Computed values

Al$_{4}$GaN$_{2}$As$_{3}$ (I$\bar{4}$m2)
functional: DFT (PBEsol)
Hill shear modulus: 46.33 GPa
polycrystalline Young's modulus (Hill): 120.5 GPa
c$_{11}$: 165.2 GPa
c$_{12}$: 78.20 GPa
c$_{13}$: 81.24 GPa
c$_{33}$: 113.3 GPa

P2SSe2 (C2/m)
functional: MS1
remark: doubtful: it includes the strain energy of another functional's geometry
E$_{f}$: 0.1 eV atom⁻¹

Al$_{4}$Mo (I4/m)
functional: SOGGA
remark: without LO-TO splitting
highest Γ-point phonon frequency: 383 cm-1

Ga$_{2}$InSb$_{3}$ (I$\bar{4}$m2)
functional: DFT (PBEsol)
E$_{f}$: -0.1 eV atom⁻¹

SrRuRhSi2 (I-4m2)
functional: PET-OMat-S (machine-learned potential)
bulk modulus B: 84 GPa

ScBa$_{2}$O$_{4}$ (I4/mmm)
functional: DFT (PBEsol)
Hill shear modulus: 49.21 GPa
polycrystalline Young's modulus (Hill): 127.0 GPa
c$_{11}$: 186.7 GPa
c$_{12}$: 53.70 GPa
c$_{13}$: 64.19 GPa
c$_{33}$: 172.1 GPa

Hg$_{2}$Mg$_{2}$SSe$_{3}$ (P3m1)
functional: PET-OMat-S+D3(BJ) (machine-learned potential)
c$_{44}$: 13.46 GPa
Poisson's ratio ν$_{H}$ in the Hill approximation: 0.370
longitudinal sound speed in the polycrystalline material: 3.545 km s⁻¹
aggregate shear-wave velocity V$_{S}$: 1.611 km s⁻¹
Θ$_{D}$ (elastic): 180.7 K

In2PAs (Pmc21)
functional: DFT (r2SCAN)
remark: without LO-TO splitting
highest Γ-point phonon frequency: 316 cm-1